{"compound": "CuW4", "space_group": "I4/mmm, no. 139", "method": "DFT-LDA", "DOS within ~0.2 eV of E_F [states/eV per atom]": 0.866}
{"compound": "VAl2F4", "space_group": "I4/mmm", "system": "on the lattice of VTl2F4", "method": "GGA-PBEsol", "DOS within ~0.2 eV of E_F [states/eV per atom]": 0.599, "spin polarization near the Fermi level [%]": 75.73, "largest single-site spin moment (m_max) [μB]": 1.716}
{"compound": "δ-SnAu", "space_group": "P63/mmc, no. 194", "method": "OFR2", "DOS within ~0.2 eV of E_F [states/eV per atom]": 0.327, "average electron speed at the Fermi level [10⁵ m/s]": 11.53}
{"compound": "Lu3Zn2Ga", "space_group": "P4/mmm", "system": "on the lattice of Y3Zn2Ga", "method": "r²SCAN", "DOS within ~0.2 eV of E_F [states/eV per atom]": 0.627, "unscreened plasma energy averaged over polarisation directions [eV]": 4.402, "in-plane Drude plasma frequency [eV]": 4.500, "c-axis unscreened plasma energy [eV]": 4.197, "product of resistivity and electron mean free path, averaged over directions [10⁻¹⁶ Ω m²]": 14.09, "ρλ perpendicular to the c-axis [10⁻¹⁶ Ω m²]": 13.42}
{"compound": "NbMoPtAl5", "space_group": "Pmm2", "method": "DFT-LDA", "DOS within ~0.2 eV of E_F [states/eV per atom]": 0.435}
{"compound": "ZnNb2", "space_group": "I4/mcm, no. 140", "method": "r²SCAN", "DOS within ~0.2 eV of E_F [states/eV per atom]": 0.742, "unscreened plasma energy averaged over polarisation directions [eV]": 3.820, "in-plane Drude plasma frequency [eV]": 3.393, "c-axis unscreened plasma energy [eV]": 4.556, "product of resistivity and electron mean free path, averaged over directions [10⁻¹⁶ Ω m²]": 12.27, "ρλ perpendicular to the c-axis [10⁻¹⁶ Ω m²]": 15.51}
{"compound": "V3S5Se", "space_group": "P3m1, no. 156", "method": "r2SCAN+D3(BJ)-ATM", "DOS within ~0.2 eV of E_F [states/eV per atom]": 0.244, "spin polarization near the Fermi level [%]": -68.99, "largest single-site spin moment (m_max) [μB]": 0.970}
{"compound": "Y3RuAl3Sn2", "space_group": "P-62m", "system": "on the lattice of Sc3RuAl3Sn2", "method": "HSE", "DOS within ~0.2 eV of E_F [states/eV per atom]": 0.241}
{"compound": "NiPd4", "space_group": "I4/mmm, no. 139", "method": "PBEsol+SOC", "DOS within ~0.2 eV of E_F [states/eV per atom]": 1.632, "largest single-site spin moment (m_max) [μB]": 0.875, "largest absolute orbital contribution to an atom's magnetic moment [μB]": 0.095}
{"compound": "W5Ru", "space_group": "Cmmm", "method": "r²SCAN", "DOS within ~0.2 eV of E_F [states/eV per atom]": 0.779, "unscreened plasma energy averaged over polarisation directions [eV]": 6.710, "product of resistivity and electron mean free path, averaged over directions [10⁻¹⁶ Ω m²]": 6.958}
{"compound": "TiZrN2", "space_group": "P-3m1, no. 164", "method": "r²SCAN", "DOS within ~0.2 eV of E_F [states/eV per atom]": 0.341}
{"compound": "GaAgZr", "space_group": "I4mm, no. 107", "method": "GGA-PBEsol", "DOS within ~0.2 eV of E_F [states/eV per atom]": 0.415, "average electron speed at the Fermi level [10⁵ m/s]": 5.071, "Hill shear modulus [GPa]": 50.59, "E_Hill [GPa]": 132.7, "elastic stiffness constant C11 [GPa]": 165.0, "elastic stiffness constant C12 [GPa]": 91.96}
{"compound": "Au2MgSr", "space_group": "P4/mmm, no. 123", "system": "on the lattice of CaMgAu2", "method": "r2SCAN+SOC", "DOS within ~0.2 eV of E_F [states/eV per atom]": 0.433}
{"compound": "ErTeF", "space_group": "P4/nmm, no. 129", "method": "SOGGA", "DOS within ~0.2 eV of E_F [states/eV per atom]": 2.704, "spin polarization near the Fermi level [%]": -82.77, "largest single-site spin moment (m_max) [μB]": 2.535}
{"compound": "PtTiS2Se2", "space_group": "P-3m1, no. 164", "method": "r2SCAN+D3(BJ)+SOC", "DOS within ~0.2 eV of E_F [states/eV per atom]": 0.273}
{"compound": "Ti2ZrSi2", "space_group": "P4/mbm, no. 127", "method": "BEEF-vdW", "DOS within ~0.2 eV of E_F [states/eV per atom]": 0.785}